Compound; Space group; Case; Theory; Remark; Work function Φ [eV]
ClCuPSb; P3m1, No. 156; free-standing 2D crystal, thickness of 2 layers; LDA; doubtful; 6.29
(11-20) MoTaW surface; P3m1, No. 156; 11.3 Å slab; PBE; -; 4.62
(010) NiPtSi2 surface; Pmc21, No. 26; 5.9 Å slab; PBE; -; 4.74
Bi2GeTe4; R3m, No. 160; free-standing 2D crystal, thickness of 2 layers; PBE; doubtful; 4.27
Nb; -; slab model of the (111) surface, around 8 angstroms thick, outermost niobium swapped out for tantalum; r²SCAN; -; 3.79
(100) CoGePtSi surface; P21, No. 4; 4.8 Å slab; MS2; -; 4.81
ordered SnTe0.5S0.5Se; P2/m, No. 10; free-standing 2D crystal, thickness of 2 layers; PBEsol+D3(BJ); -; 5.40
HfSTe; P3m1, No. 156; free-standing 2D crystal, 1 ML; rev-vdW-DF2; doubtful; 4.18